Computed values

the reaction CH3C(CH2)OH* → CH3C(CH)OH* + H* on Ru(10-11) by RPBE//rev-vdW-DF2 → reaction barrier measured from the adsorbed reactant 0.36 eV, transition-state level on the energy profile, with the gas-phase reactant as zero -0.14 eV
splitting of surface-bound MoH into adsorbed molybdenum and hydrogen atoms on Mo(321) by rev-vdW-DF2 (remark: this method missed its lab check) → reaction barrier measured from the adsorbed reactant 0.13 eV
reaction Rh(cod)* → Rh* + cod* on Rh(211), cod: 1,5-cyclooctadiene by r²SCAN+rVV10//rev-vdW-DF2 (remark: the same calculation in rev-vdW-DF2 missed its lab check; DFT didn't follow the whole path; the slab's lower magnetic state isn't used) → reaction barrier measured from the adsorbed reactant 1.39 eV
reaction Ir(EtCp)(chd)* → Ir(cyclo[C(CHCH3)CHCHCHCH])(chd)* + H* on Ir(111), chd: 1,3-cyclohexadiene by RPBE//rev-vdW-DF2 (remark: the reactant is unbound in this method, so this means little) → reaction barrier measured from the adsorbed reactant 0.77 eV